Q: What does ωB97M-V//PBE0-D3(BJ) give for the gas-phase reaction Sn(nPr)4 → SnH(nPr)3 + propene (remark: not checked against measurements)?
A: The reaction enthalpy at 298 K is 103.5 kJ/mol, the Gibbs energy of reaction at 298 K and 1 bar is 44 kJ/mol, the Gibbs energy of reaction at 500 K and 1 bar is 2 kJ/mol and the Gibbs energy of reaction at 700 K and 1 bar is -40 kJ/mol.

Q: What does PBE0-D3(BJ) give for the gas-phase reaction Te(OiPr)2 + H2O → Te(OH)(OiPr) + iPrOH (remark: not checked against measurements)?
A: The reaction enthalpy at 298 K is 12.7 kJ/mol and the reaction entropy at 298 K and 1 bar is 42 J/(mol K).

Task: estimate the PBE0-D3(BJ)//ωB97X-D3(BJ) result for the gas-phase ligand exchange NiCp2 + AlCl3 → NiCpCl + AlCpCl2 (remark: not checked against measurements).
Answer: reaction enthalpy at 298 K 50.7 kJ/mol

Q: What does r2SCAN-D4//ωB97X-D3(BJ) give for the gas-phase ligand exchange Nb(CH3)3Cl2 + BH3 → NbH(CH3)3Cl + BH2Cl (remark: not checked against measurements)?
A: The reaction enthalpy at 298 K is 70.2 kJ/mol.

Task: estimate the CCSD(T)//PBE0-D3(BJ) result for the gas-phase reaction Si(nPr)Cl3 + NH3 → SiCl3(NH2) + C3H8.
Answer: reaction enthalpy at 298 K -51.7 kJ/mol

Task: estimate the r2SCAN+rVV10//PBE0-D3(BJ) result for the gas-phase reaction RhH(CO)4 → Rh(CO)4 + H (remark: not checked against measurements).
Answer: reaction enthalpy at 298 K 275.6 kJ/mol

Q: What does ωB97M-V//ωB97X-D3(BJ) give for the gas-phase reaction Al(CH3CH(CH3)O)(CH3)2 + SiH(NH2)3 → AlH(CH3)2 + Si(NH2)3(OCH(CH3)2) (second reactant: a molecular model of a hydride on nitride; surface modeled: silicon nitride) (remark: not checked against measurements)?
A: The reaction enthalpy at 298 K is 20.2 kJ/mol, the Gibbs energy of reaction at 100 °C and 1 bar is 24.3 kJ/mol, the Gibbs energy of reaction at 200 °C and 1 bar is 25.2 kJ/mol, the Gibbs energy of reaction at 300 °C and 1 bar is 26.0 kJ/mol and the Gibbs energy of reaction at 400 °C and 1 bar is 26.8 kJ/mol.

Task: estimate the ωB97M(2)//PBE0-D3(BJ) result for the gas-phase reaction Co(acac)(C2H4)2 + H2 → CoH(C2H4)2 + Hacac (acac: acetylacetonato) (remark: not checked against measurements; a ground state's spin is unsure).
Answer: reaction enthalpy at 298 K 161.9 kJ/mol